Computed values

HSE06 gives a Sn atom occupying a Sb lattice site (Sn(Sb)) in Sr2Pd4P3Sb (P-4m2, No. 115) (site fraction 1/4) a density of states within about 0.4 eV of the Fermi level of 0.403 states/eV per atom.
HSE06 predicts that CsNiC2N2Cl (I4/mmm, No. 139) (remark: doubtful: the step to a band edge, which was taken from another method's bands, may not hold here) has a calculated widest gap near the Fermi level of 3.431 eV and a calculated gap between filled and empty levels of 3.431 eV.
PBEsol+DMFT predicts that a (11-20)-oriented surface of Co2AgAl4 (R-3m, No. 166) (thickness t = 4.2 Å) has a largest lasting moment of a d shell in the paramagnet of 0.838 μB, a largest instantaneous moment of a d shell of 1.532 μB and a mass enhancement of the quasiparticles of 2.323.
PBEsol predicts that Fe substituting for V in VPO4F (C2/c) (1 in 4) has a substitution energy of 3.36 eV.
HSE06 predicts that MoWRu4Ni4 (Amm2) has a calculated band gap of 0.00 eV.
r2SCAN predicts that a (010) film of Au6Ag5Sn (about 9 Å thick ({11-20} on the underlying hexagonal axes), with Cu for the outermost Ag) has a work function of 4.65 eV.
EAM (force field) predicts that CoNiCu3 (R3m) has a bulk modulus of 135 GPa.
PBEsol gives a neutral missing S atom (v(S)) (next to 4 Cd and 2 Mg) in Mg2Cd2S3Te (Cmmm, No. 65) (simulation box of 32 atoms) a mean outward shift of the defect site's first shell of neighbours of -0.162 Å and a largest shift of a host atom of 0.670 Å.
LDA gives a (010)-oriented surface of TiAl2 (Pmmn, No. 59) (thickness t = 7.5 Å) a work function of 4.03 eV.
MACE-MPA-0 (machine-learned potential) predicts that a (110)-oriented surface of Ti3Fe2Pd (P4/mmm, No. 123) (thickness t = 8.1 Å) has a surface energy of 2.04 J/m2.
r2SCAN gives a neutral missing Ti atom (v(Ti)) in Ti4MoAl3 (P4/mmm, No. 123) (simulation box of 32 atoms) a largest shift of a host atom of 0.167 Å.
r2SCAN predicts that a (101)-oriented surface of In4Sn (P4/nbm, No. 125) (thickness t = 9.2 Å) has a mean distance to the nearest neighbour of 2.989 Å, a distance between the film's outermost nuclei of 7.997 Å and a shortest distance between two atoms of 2.944 Å.